First-principles data

According to PBEsol, monoclinic zirconium oxide (+1.5% [010]/[100] shear strain) has an E_strain of 1.068 meV per atom and a σ_shear of 1.966 GPa.
At the HSE06 level, trigonal In3AlNAs3 in P3m1 ((0001) biaxial strain, ε∥ = +2.4%, ε⊥ = 0) shows an E_strain of 13.45 meV per atom and a mean in-plane stress (negative in compression) of 3.625 GPa.
At the PBEsol level, ScIn3AlN5 in Imm2 (+3% biaxial strain in the (001) plane, other dimensions held) shows an E_strain of 24.04 meV per atom and a mean in-plane stress (negative in compression) of 8.548 GPa.
According to rev-vdW-DF2, rhombohedral BaIn2O4 in R-3m (+1.8% [1-100]/[11-20] shear strain) has an E_strain of 0.300 meV per atom and a σ_shear of 0.299 GPa.
At the r2SCAN level, orthorhombic RuIrO4 in Cmmm (+2% [010] uniaxial strain) (remark: doubtful) shows an E_strain of 5.339 meV per atom.
According to PET-OMat-S (machine-learned potential), Fe5Al3 in Im-3m (+2% biaxial strain in the (001) plane) has an E_strain of 4.441 meV per atom and a mean in-plane stress (negative in compression) of 2.719 GPa.
At the PET-MAD-S 1.6 (machine-learned potential) level, Ba3Y4O9 in R3 (-2.4% biaxial strain in the (0001) plane) (remark: doubtful) shows an E_strain of 14.46 meV per atom and a mean in-plane stress (negative in compression) of -5.820 GPa.
At the MACE-MPA-0+D3(BJ) (machine-learned potential) level, tetragonal In2SnS in I-42d (ε_biax = +1.5% in the (001) plane) shows an E_strain of 2.169 meV per atom and a mean in-plane stress (negative in compression) of 0.763 GPa.